DFT results

According to DFT-r2SCAN, La₆O₁₂W (#148) has a volume of 16 Å³ per atom.
At the DFT-r2SCAN level, Ca4P2O (I4/mmm) shows a density of 2.62 g/cm³.
According to VASP (PBEsol), Si, doped with 10^19.83 cm⁻³ B, grown at 900 °C has a log10 of the holes per cm³ of 19.83, an acceptor level of 0.0263 eV, a log10 of the solubility per cm³ of 19.70 and a supersaturation of 0.0382 eV.
According to DFT-r2SCAN, the (311) surface of Ba2PtAg (Fm-3m) (remark: perhaps lowered by a distortion) has a surface energy of 0.5 J/m².
At the r2SCAN+rVV10 level, matlockite-type barium fluoride iodide (001) shows an ionization energy of 7.0 eV.
At the VASP (PBEsol) level, GaN:Mg ([Mg] = 10^15.5 cm⁻³, growth temperature 1150 °C, anion share 1) shows an acceptor level of 0.218 eV.
According to DFT-PBE, HgInPt₂ (#123) has a magnetic moment of 0.0 μB per atom.
According to VASP (PBEsol with hybrid band edges), WSe₂:Nb ([Nb] = 10^20.6 cm⁻³, growth temperature 1100 °C, anion share 0.65) (remark: an upper limit) has a log10 of the compensating charge per cm³ of 12.